Simulation summary

## amorphous InGaZnO4 of low density (5.53 g/cm³), O atom (bonded to 3 Ga; 2.17 Å from the defect) at an O vacancy (charge +2; the missing O was bonded to 1 In, 1 Ga and 1 Zn; nearest metals Ga at 2.0 Å, Zn at 2.1 Å, In at 2.3 Å, Ga at 2.6 Å and Ga at 3.3 Å)
LAK on r2SCAN geometries results
remark: such values missed their lab check; a learned potential made the glass; includes a lasting rearrangement of the glass
¹⁷O quadrupole coupling C_Q (eQV_zz/h): 5.72 MHz